At the DFT-r2SCAN level, the Sr2SnMoO6 (0 1 1) surface [#14] (terminated by a half-occupied layer of Sn, with O beneath) shows an average surface formation energy of 0.43 J/m2 and a mean direction-averaged surface stress (tensile positive) of 0.6 N/m. According to r2SCAN+rVV10 with HSE06 band edges, Li on the Mg site (Li_Mg) in MgZnSn2As4 [#82] (in the growth environment that most promotes this defect) has a defect formation energy E^f for a mid-gap Fermi level of 0.50 eV. According to DFT-r2SCAN, the CaCuSb (10-10) surface [#194] (terminated by Cu (out of CuSb), with Sb (out of CuSb) and 2 Ca beneath) has a Cu surface-atom displacement along the outward normal, referenced to the slab center of -0.37 Å. At the DFT-HSE06 level, the Ba4Mg(CN2)4F2 (0 0 1) surface [#14] (N-terminated, with C, BaN (out of BaN2) and BaN2 beneath, from the bulk band edges) shows an ionisation energy of 5.3 eV. According to DFT-HSE06, a defect pair of W on the Hf site and Si on the Hf site (W_Hf–Si_Hf) in monoclinic hafnium oxide (remark: some electrons of Si_Hf–W_Hf(-3) may be the host's own) has a trap level E_t − E_v (-2/-3) of 5.53 eV, a trap depth E_c − E_t (-2/-3) of 0.16 eV, a trap level E_t − E_v (-3/-4) of 5.65 eV and a trap depth E_c − E_t (-3/-4) of 0.04 eV. At the r2SCAN+rVV10 with HSE06 band edges level, Se on the As site (Se_As) in wurtzite indium arsenide (in the growth environment that most promotes this defect) shows a ΔE_f(q = +1) with the Fermi energy at the VBM of -0.42 eV and a ΔE_f(q = 0) with the Fermi energy at the VBM of 0.04 eV. At the DFT-r2SCAN level, a dilute Ga solute in NiAs-type PtBi [P63/mmc] (remark: it replaces Bi) shows a ΔH_soln (at solute saturation) of 0.51 eV and a volume change ΔV of -11.3 Å³ per solute atom. According to DFT-r2SCAN, a randomly mixed alloy of Co0.5Rh1.5MnSn [#225] has a heat of mixing of -5.2 meV/atom, a mixing enthalpy interaction parameter of -0.055 eV per shared site, a net spin magnetic moment per atom of 1.27 μ_B/atom, a crystallographic density D_x of 9.99 g/cm³ and a relative volume of mixing ΔV_mix/V_Vegard of 0.8 %. At the DFT-r2SCAN level, the TaMn2B4 (1 1 2) surface [#71] (B-terminated, with MnB beneath) shows an E_surf of 2.4 J/m2. At the r2SCAN with HSE06 band edges level, a La self-interstitial (La_i) in LaTa3O9 [#62] (in the growth environment that most promotes this defect) shows a defect formation energy E^f for a mid-gap Fermi level of -1.75 eV. At the DFT-HSE06 level, a defect pair of Ti on the Zr site and Mg on the Zr site (Ti_Zr–Mg_Zr) in monoclinic zirconia shows a metastable trap level E_t − E_v (0/-1) of 1.70 eV, a metastable trap depth E_c − E_t (0/-1) of 3.51 eV, a metastable trap level E_t − E_v (-1/-2) of 1.00 eV and a metastable trap depth E_c − E_t (-1/-2) of 4.20 eV. According to r2SCAN with HSE06 band edges, an O vacancy (V_O) in RTP (rubidium titanyl phosphate) (4a site, fractional coordinates 0.22, 0.55, 0.68, growth limit where the defect forms most readily) (remark: further charges may be stable) has a defect formation energy E^f for a mid-gap Fermi level of -1.27 eV. At the r2SCAN+rVV10 with HSE06 band edges level, a Sr self-interstitial (Sr_i) in Sr6SeS5 [#12] (in the growth environment that most promotes this defect) (remark: further charges may be stable) shows a ΔE_f(q = +2) with the Fermi energy at the VBM of -1.35 eV and a ΔE_f(q = +1) with the Fermi energy at the VBM of 1.73 eV. According to DFT-r2SCAN, the (12-1) surface of Ge3Si13 [P1] (ending in GeSi7 over Ge2Si6, from the bulk band edges) has an ionisation energy of 5.1 eV. According to DFT-r2SCAN, the (100) surface of ZnS2 [Pa-3] (ending in S over Zn) has a half the trace of the surface stress tensor (tensile positive) of 1.7 N/m. According to DFT-r2SCAN, the Al2Si2O7 (1 1 -1) surface [#15] (terminated by 2 O, with AlO beneath) has an O surface-atom displacement along the outward normal, referenced to the slab center of -0.18 Å.